Zn-substituted polar orthorhombic ZrO$_2$ with Zn on 3.12% of cation sites and 1.56% of the O sites vacant to compensate it ((001) thin film under -2% epitaxial strain, equal biaxial, one Zr$_{31}$ZnO$_{63}$ SQS supercell, single-domain, Cartesian 1 along the longest lattice vector of the polar cell, 3 along +P with fluorite as the zero of polarization) was studied in r2SCAN meta-GGA (remark: not checked against measurements), where its e31 equals -1.04 C m⁻², its e32 equals -2.12 C m⁻², its e15 equals -0.09 C m⁻² and its e24 equals 0.80 C m⁻².

Within HSE06 hybrid DFT, Pca2₁ ZrO$_2$ with Sc on 9.38% and V on 9.38% of the cation sites (at zero stress, single quasirandom Zr$_{26}$Sc$_3$V$_3$O$_{64}$ supercell without domain walls, tensor axes: 1 long axis, 3 along P (P = 0 in fluorite)) (remark: not checked against measurements) is found to have an e31 of -1.05 C m⁻², an e32 of -0.98 C m⁻², an e15 of -0.64 C m⁻² and an e24 of 0.24 C m⁻².